Calculated properties

Calculations on tetragonal Mo1 Nb1 Ti1 Zn1 (P4mm, no. 99) with N12 (remark: without LO-TO splitting) yield a highest zone-center phonon of 264 cm-1.

With r2SCAN meta-GGA, we obtain for tetragonal Au1 Lu3 Ni2 (P4/mmm, no. 123) a formation energy of -0.59 eV/atom.

With HSE06 hybrid DFT, we obtain for rhombohedral Mn1 O3 Si1 (R-3, no. 148) (lattice parameters set to MnGeO3 values) a lowest optical phonon at the zone centre (negative if imaginary) of 139.6 cm⁻¹.

With vdW-DF3-opt2, we obtain for hexagonal Te4 W3 (P63/m, no. 176) (lattice parameters set to Nb3Te4 values) a density of states within about 0.4 eV of the Fermi level of 0.730 states/eV per atom.

Calculations on Cu2CdSiS2Te2 (C2) with BEEF-vdW yield a formation energy of -0.33 eV/atom.

Calculations on monoclinic Al3 Ga2 O8 (C2/m, no. 12) (ε_biax = -1% in the (010) plane) with r2SCAN meta-GGA (remark: without LO-TO splitting) yield a highest zone-center phonon of 799 cm-1.

Calculations on tetragonal Te1 Y1 (P4/nmm, no. 129) with optB88-vdW yield a density of states within about 0.2 eV of the Fermi level of 0.527 states/eV per atom and a mean Fermi velocity of 5.307 10⁵ m/s.

Calculations on orthorhombic Ba1 F6 Pb2 (Immm, no. 71) with GGA-PBEsol yield a volume of 17.8 Å³/atom.

With GGA-PBEsol, we obtain for orthorhombic In2 Se1 Te1 (Ima2, no. 46) a highest zone-centre vibration of the computed cell of 212.3 cm⁻¹.

Calculations on orthorhombic Al9 Nb1 Ti1 W1 (Fmm2, no. 42) with GGA-PBEsol yield a lattice constant a of 5.376 Å, a lattice constant b of 8.451 Å, a lattice constant c of 16.12 Å, a density of 5.146 g/cm³ and a mean distance to the nearest neighbour of 2.673 Å.

With r2SCAN meta-GGA, we obtain for monoclinic Ag2 Al2 Se3 Te1 (C2, no. 5) a mean electronic relative permittivity of 6.493 and a long-wavelength refractive index (mean over directions) of 2.548.

With r2SCAN meta-GGA, we obtain for monoclinic Mg2 Rh1 (C2/c, no. 15) a lattice constant a of 8.299 Å, a lattice constant b of 4.950 Å, a lattice constant c of 6.172 Å, a density of 5.123 g/cm³, a mean distance to the nearest neighbour of 2.692 Å and a β of the conventional cell of 129.2 °.

Calculations on trigonal Ta5 W4 (P-3m1, no. 164) with GGA-PBEsol yield an elastic constant C33 of 379.8 GPa, an elastic constant C44 of 77.18 GPa, a Poisson's ratio (Hill average) of 0.361, a longitudinal speed of sound in a polycrystal of 4.427 km/s, a transverse speed of sound in a polycrystal of 2.064 km/s and an elastic Debye temperature of 271.1 K.

Calculations on 2H-WSe2 ([11-20], [0001] shear strain component = +1.5%) with rVV10 yield an energy relative to the unstrained cell of 0.217 meV/atom and a shear stress of 0.215 GPa.

With GGA-PBEsol, we obtain for LaZn2GaAl (Imm2) a lattice constant a of 4.203 Å, a lattice constant b of 4.215 Å, a lattice constant c of 10.79 Å, a density of 6.367 g/cm³ and a mean distance to the nearest neighbour of 2.638 Å.

With SevenNet-l3i5 (machine-learned potential), we obtain for PdPtAgGa (I4/mmm) a shear modulus (Hill average) of 29.73 GPa, a Young's modulus (Hill average) of 83.44 GPa, a highest zone-centre vibration of the computed cell of 209.8 cm⁻¹, an energy of mixing from Pt2AgGa and Pd2AgGa in the P4/mmm structure of -1.295 meV/atom, a Poisson's ratio (Hill average) of 0.403 and a longitudinal speed of sound in a polycrystal of 3.835 km/s.